Computed values

compound & space group & functional & result \\
\hline
B2 CoFe & - & r2SCAN & root-mean-square Fermi velocity 8.50 10⁵ m/s; plasma frequency along a 7.20 eV; plasma frequency along b 7.20 eV; plasma frequency along c 7.20 eV \\
Li2Mg30Zn8O39 & Cmmm & r2SCAN & shear modulus 113 GPa; Young's modulus 275 GPa \\
hexagonal In$_2$SrAs$_2$ & P6$_3$/mmc & r2SCAN & volume 28.5 Å³ per atom \\
(001) monoclinic GdLi$_2$SiN$_3$ surface & C2/m & r2SCAN & surface energy 0.96 J/m² \\